ferroelectric orthorhombic hafnium(IV) oxide, substitutional carbon impurity at the oxygen site, charge +3, spin 1/2, on the O site with 4 Hf at a mean 2.18 Å, about C1 symmetry, nucleus: O with 4 Hf at 2.11 to 2.33 Å, 2.71 Å from the atom with the most spin by DD-PBE0 on HSE06 geometries (remark: the electron may be partly the host's own) => isotropic ¹⁷O hyperfine coupling a -19.4 MHz, axial ¹⁷O hyperfine coupling b (A∥ = a + 2b) -5.70 MHz, quadrupole coupling eQVzz/h of ¹⁷O -0.79 MHz, net spin on the atom (in its Voronoi cell) 0.039 electrons
α-quartz silicon(IV) oxide (#154), missing oxygen atom, charge +1, spin 1/2, about C1 symmetry, nucleus: O with 2 Si at 1.61 to 1.62 Å, 1.62 Å from the atom with the most spin, the 2nd highest in isotropic coupling's size of 3 such by r2SCAN on HSE06 geometries (remark: this charge is never the stable one; in a test radical the isotropic part was over 25% off the all-electron value) => isotropic ¹⁷O hyperfine coupling a -91.4 MHz, axial ¹⁷O hyperfine coupling b (A∥ = a + 2b) -7.28 MHz
HfSiO4 (I41/amd), interstitial H next to interstitial H, charge -1, spin 1/2, about C2 symmetry, nucleus: O with 1 Si at 1.74 Å and 2 Hf at 2.10 to 2.11 Å, 2.1 Å from the atom with the most spin, mean of 2 alike by PBEsol on HSE06 geometries (remark: this charge is never the stable one) => isotropic ¹⁷O hyperfine coupling a 2.30 MHz, axial ¹⁷O hyperfine coupling b (A∥ = a + 2b) -5.41 MHz, quadrupole coupling eQVzz/h of ¹⁷O 2.54 MHz, net spin on the atom (in its Voronoi cell) 0.032 electrons
indium gallium zinc oxide (#10), substitutional rhodium impurity at the gallium site, Ga and Zn ordered in rows, charge +1, spin 1/2, about Cs symmetry, nucleus: O with 1 Ga at 1.89 Å, 1 Rh at 1.93 Å and 1 Zn at 2.06 Å, 1.93 Å from the atom with the most spin, mean of 2 alike by DD-PBE0 on HSE06 geometries => isotropic ¹⁷O hyperfine coupling a -44.9 MHz, axial ¹⁷O hyperfine coupling b (A∥ = a + 2b) -17.1 MHz, quadrupole coupling eQVzz/h of ¹⁷O 7.90 MHz, net spin on the atom (in its Voronoi cell) 0.096 electrons
zincite (zinc monoxide), substitutional vanadium impurity at the zinc site, charge +2, spin 1/2, about Cs symmetry, nucleus: O with 4 Zn at 1.95 to 1.99 Å, 3.79 Å from the atom with the most spin, mean of 2 alike by r2SCAN on HSE06 geometries (remark: in a test radical the isotropic part was over 25% off the all-electron value) => isotropic ¹⁷O hyperfine coupling a -1.32 MHz, axial ¹⁷O hyperfine coupling b (A∥ = a + 2b) -0.26 MHz
sapphire (aluminum(III) oxide), fluorine–vacancy complex (F_{O}–v_{Al}), charge -1, spin 1/2, about C1 symmetry, nucleus: O with 4 Al at 1.86 to 2.08 Å, 2.3 Å from the atom with the most spin by HSE06 => isotropic ¹⁷O hyperfine coupling a -31.8 MHz, axial ¹⁷O hyperfine coupling b (A∥ = a + 2b) -21.8 MHz, quadrupole coupling eQVzz/h of ¹⁷O 3.29 MHz, field-gradient asymmetry η 0.64, net spin on the atom (in its Voronoi cell) 0.124 electrons, net s spin on the atom (in its PAW sphere) 0.005 electrons
monoclinic zirconium(IV) oxide (#14), substitutional germanium impurity at the zirconium site, charge +1, spin 1/2, about C1 symmetry, nucleus: O with 3 Zr at 2.14 to 2.21 Å, with the most spin by HSE06 => isotropic ¹⁷O hyperfine coupling a -49.7 MHz, axial ¹⁷O hyperfine coupling b (A∥ = a + 2b) -118 MHz, quadrupole coupling eQVzz/h of ¹⁷O -12.6 MHz, field-gradient asymmetry η 0.06, net spin on the atom (in its Voronoi cell) 0.766 electrons, net s spin on the atom (in its PAW sphere) 0.012 electrons
HfZrO4 (Pc), Si on Hf's site, polar orthorhombic phase, Hf and Zr in alternate (001) planes, charge -1, spin 1/2, about C1 symmetry, nucleus: O with 1 Si at 1.69 Å and 2 Zr at 2.09 to 2.27 Å, 1.69 Å from the atom with the most spin by PBEsol on HSE06 geometries => isotropic ¹⁷O hyperfine coupling a -33.3 MHz, axial ¹⁷O hyperfine coupling b (A∥ = a + 2b) -6.06 MHz, quadrupole coupling eQVzz/h of ¹⁷O -3.17 MHz, net spin on the atom (in its Voronoi cell) 0.040 electrons